formula, symmetry, system, theory, remark, result
gaseous CoH(chd)⁺, -, "rearranged, cation of: (1,3-cyclohexadiene)hydridocobalt", ωB97M-V//ωB97X-D3(BJ), spin-contaminated, lowest-energy spin multiplicity 2
W, Im-3m, -, PBEsol + non-self-consistent spin-orbit coupling on rescaled r²SCAN geometries, not checked against measurements, ballistic conductance per cross-sectional area of the bulk crystal for [1-1-1] transport at 300 K 0.869 ×10¹⁵ S/m²
free pair of neutral antimony and hafnium atoms, -, "lowest state identified, atoms colliding head-on, vs. initial relative kinetic energy", scalar-relativistic PBE0, not checked against measurements, closest-approach distance at 300 eV 0.985 Å; closest-approach distance at 1000 eV 0.737 Å; closest-approach distance at 3000 eV 0.543 Å
elementary step CO2* → CO* + O* on CO-precovered Ru(0001) (9.8 CO/nm²), -, in-plane cell area 1.02 nm², r²SCAN+rVV10//rev-vdW-DF2, "the same calculation in rev-vdW-DF2 missed its lab check on clean surfaces' barriers; the barrier may be too high, as the path starts above the reactants' lowest state", "forward barrier E_a,fwd, referenced to the adsorbed reactant 0.81 eV; activation energy of the reverse reaction from the separately adsorbed products 1.41 eV"
"Cu native-oxide surrogate, Cu2O(100) with 5.6 bridging OH per square nanometer", -, "inhibitor layer of butanal (bound by butanal → C4H8O*), A = 1.43 nm² per cell", optB88-vdW//r²SCAN+rVV10, r2SCAN+rVV10 missed its lab check on layers' densities and losses; sensitive to the site; this layer may not form, stepwise reaction energy per added molecule for a coverage increase from 0 to 0.7 molecules/nm² -0.14 eV; stepwise reaction energy per added molecule for a coverage increase from 0.7 to 1.4 molecules/nm² -0.51 eV; stepwise reaction energy per added molecule for a coverage increase from 1.4 to 2.1 molecules/nm² -0.47 eV; stepwise reaction energy per added molecule for a coverage increase from 2.1 to 2.8 molecules/nm² -0.94 eV; stepwise reaction energy per added molecule for a coverage increase from 2.8 to 3.5 molecules/nm² -0.55 eV; stepwise reaction energy per added molecule for a coverage increase from 3.5 to 4.2 molecules/nm² -0.60 eV
C dangling bond back-bonded to three Si atoms near the SiO2/4H-SiC(1-100) interface, -, "interface 1, 0.4 Å inside the 4H-SiC", hybrid DFT (HSE06), one site in one model; shallow levels aren't counted, stable charge state in the p-type limit (E_F at the top of the 4H-SiC valence band) 0.00 e; stable charge state for E_F at the 4H-SiC conduction band minimum -1 e
diamond cubic elemental silicon, Fd-3m, "H_i-Se_Si associate, spin magnetic moments of 0 and 1 μB in charge states +1 and 0, respectively", hybrid DFT (HSE06), "depends on the cell's size; from an extrapolated curve; such barriers missed their lab check, and real ones can be far lower", classical electron capture barrier at charge +1 from the configuration coordinate diagram 0.00 eV
rock salt titanium mononitride, -, Re_Ti, DFT (r2SCAN), not checked against measurements, Ω_rel 0.7 Å³; strain derivative of the formation energy under tensile biaxial strain in the (001) plane -20 meV/%; formation energy change per unit tensile strain under [100] uniaxial stress -8 meV/%
Σ5 (210)[001] symmetric tilt coincidence-site-lattice boundary in CsCl-type RuAl with S occupying the Ru site, -, area per solute atom of 1.19 nm², DFT (PBEsol), not checked against measurements, "Rice-Wang ΔW_sep per solute, most favorable free-surface site on either side of the fracture (< 0 embrittling) -1.36 eV"
polar orthorhombic (space group No. 29) Hf0.5Zr0.5O2 co-substituted with Al (6.25% of cation sites) and Ge (3.12% of cation sites) plus compensating O-site vacancies (1.56% of O sites), -, "zero stress, single Zr15Hf14Al2GeO63 SQS, homogeneous polarization switching via the tetragonal phase", DFT (PBEsol), not checked against measurements; the tetragonal structure is distorted, "ferroelectric switching barrier 52.3 meV per formula unit; ΔE(reversed − initial), same dopant site occupancy 44.3 meV per formula unit; spontaneous polarisation along c, taken as half the switched charge 40.7 μC cm⁻²"
gas-phase reaction SiCl3I → SiCl2I + Cl, -, -, a collision-limit estimate on ωB97M(2)//PBE0-D3(BJ), not checked against measurements, common logarithm of an upper bound on the high-pressure-limit rate constant in s⁻¹ at 200 °C -31.4; common logarithm of an upper bound on the high-pressure-limit rate constant in s⁻¹ at 300 °C -22.8; common logarithm of an upper bound on the high-pressure-limit rate constant in s⁻¹ at 400 °C -16.8
gas-phase dissociative ionization e⁻ + tBuOH → tBu⁺ + OH + 2 e⁻, -, parent molecule: tert-butanol, CCSD(T)//ωB97X-D3(BJ), -, thermodynamic threshold (T = 0 K) 10.88 eV